With MACE-MPA-0 (machine-learned potential), we obtain for Ga5SbAs4 (space group I-4) a formation enthalpy of -0.30 eV atom⁻¹. Calculations on LaYPtRh (space group Amm2, No. 38) with AM05 yield a formation enthalpy of -0.89 eV atom⁻¹. With DFT (PBEsol), we obtain for Sn5GeSi3C3 (space group Cm, No. 8) (remark: doubtful: it relaxed to a cell whose proportions differ from the given one's by over 8%) a formation enthalpy of 0.61 eV atom⁻¹. With HSE06 hybrid DFT, we obtain for Rb2KInBr4 (space group P2/m) a formation enthalpy of -1.63 eV atom⁻¹. Calculations on Zn7S4TeSe2 (space group Cm, No. 8) with DFT (PBEsol) yield a formation enthalpy of -0.70 eV atom⁻¹. With DFT (PBEsol), we obtain for AlCoRuNi (space group Pmmm) a formation enthalpy of -0.21 eV atom⁻¹. Calculations on WCoP (space group P-62m, No. 189) with SOGGA yield a formation enthalpy of -0.60 eV atom⁻¹. Calculations on TiMoCN (space group P4mm) with SOGGA yield a formation enthalpy of -0.82 eV atom⁻¹. Calculations on La2Rh4CoNiB2 (space group I4/mmm) with SevenNet-l3i5 (machine-learned potential) yield a formation enthalpy of -0.56 eV atom⁻¹. Calculations on YPt5Al2 (space group I4/mmm, No. 139) with vdW-DF3-opt2 yield a formation enthalpy of -1.08 eV atom⁻¹. With HSE06 hybrid DFT, we obtain for Rb2GeAs2 (space group Ibam) a formation enthalpy of -0.46 eV atom⁻¹. With r2SCAN meta-GGA, we obtain for Co4GaAl3 (space group Pmmm, No. 47) a formation enthalpy of -0.45 eV atom⁻¹. With PET-OMat-S+D3(BJ) (machine-learned potential), we obtain for In2Ga2Te3Se3 (space group Cm, No. 8) a formation enthalpy of -0.37 eV atom⁻¹. With DFT (PBEsol), we obtain for InPO4 (space group I41/amd) a formation enthalpy of -2.08 eV atom⁻¹. Calculations on W4VC5 (space group P-6m2) with rVV10 (remark: doubtful: it includes the strain energy of another functional's geometry) yield a formation enthalpy of -0.10 eV atom⁻¹. Calculations on Li2MgPbSe3S (space group P1, No. 1) with DFT (PBEsol) yield a formation enthalpy of -0.83 eV atom⁻¹. Calculations on Ca4Mn4Sn3Ge (space group I4mm) with r2SCAN meta-GGA (remark: not the ground state; doubtful) yield a formation enthalpy of -0.49 eV atom⁻¹. Calculations on Ta2ZrMoP4 (space group P3m1, No. 156) with DFT-LDA yield a formation enthalpy of -1.02 eV atom⁻¹. With r2SCAN meta-GGA, we obtain for MgZn3STe3 (space group Pmm2, No. 25) a formation enthalpy of -0.73 eV atom⁻¹. Calculations on SrPbCdO2Br2 (space group Cm) with vdW-DF-C09 yield a formation enthalpy of -1.99 eV atom⁻¹. With rSCAN, we obtain for Nb2PtAu (space group P4/mmm, No. 123) a formation enthalpy of -0.38 eV atom⁻¹. Calculations on KBiS2 (space group P-3m1, No. 164) with r2SCAN meta-GGA yield a formation enthalpy of -0.92 eV atom⁻¹. Calculations on SnPtS4 (space group P-3m1, No. 164) with r²SCAN+rVV10 yield a formation enthalpy of -0.55 eV atom⁻¹. Calculations on AuNiTe2 (space group R-3m) with TM (remark: doubtful: it includes the strain energy of another functional's geometry) yield a formation enthalpy of -0.05 eV atom⁻¹.